DFT results

Formula & Case & Theory & Remark & Result \\
\hline
gallium nitride (GaN) & (Li$_{Ga}$ + Li$_{i}$) complex, charge-state-specific ground-state geometry & HSE06 & not checked against measurements & formation energy change ΔE$_{form}$ at the VBM for defect charge -1 and a -1.5% hydrostatic change in cell volume 70 meV; formation energy change ΔE$_{form}$ at the VBM for defect charge -1 and a +1.5% hydrostatic change in cell volume -77 meV; formation energy at -2% (001) biaxial strain relative to the unstrained crystal, charge state -1, Fermi level at the valence band maximum 123 meV; formation energy at +2% (001) biaxial strain relative to the unstrained crystal, charge state -1, Fermi level at the valence band maximum -316 meV; ΔE$_{form}$ (-1% strain, uniaxial stress ∥ [100], q = -1, E$_F$ at VBM, most stable orientation) -33 meV; ΔE$_{form}$ (+1% strain, uniaxial stress ∥ [100], q = -1, E$_F$ at VBM, most stable orientation) -74 meV \\
rhombohedral lanthanum aluminate & (N$_{O}$ + H$_{i}$) complex, charge-state-specific ground-state geometry & HSE06 & rough, as the host's stress is far from linear; not checked against measurements & formation energy change ΔE$_{form}$ of the defect in charge state 0 for a -1.5% hydrostatic change in cell volume 98 meV; formation energy change ΔE$_{form}$ of the defect in charge state 0 for a +1.5% hydrostatic change in cell volume -95 meV; formation enthalpy change of the defect in charge state 0 with +2% equibiaxial strain in the (001) plane -204 meV; E$_{form}$(ε = -1%) − E$_{form}$(ε = 0), uniaxial σ ∥ [100], q = 0, lowest-energy orientation -23 meV; E$_{form}$(ε = +1%) − E$_{form}$(ε = 0), uniaxial σ ∥ [100], q = 0, lowest-energy orientation -50 meV \\